With PBE+D3(BJ), we obtain for the BaAu₂(11-20) surface [No. 191] (12.0 Å film) (remark: doubtful: it includes the strain energy of another functional's geometry) a surface energy per unit area of 0.89 J m⁻².

Calculations on the Mg₃P₂(11-20) surface [No. 164] (6.2 Å film) with GGA-PBEsol yield an E_vac − E_VBM of 4.66 eV.

With SevenNet-l3i5 (machine-learned potential), we obtain for a neutral O-site vacancy (site 1 of 7) in Mg₄Zn₃O₇ [No. 8] (28-atom cell, from the pure elements) a formation energy E_f of 4.41 eV.

Calculations on Hf₄ZrS₁₀ [No. 12] with PBE+D3(BJ) yield a hole effective mass (harmonic mean over directions) of 0.654 m0, a G_H of 28.46 GPa and a Young's modulus E in the Hill approximation of 69.06 GPa.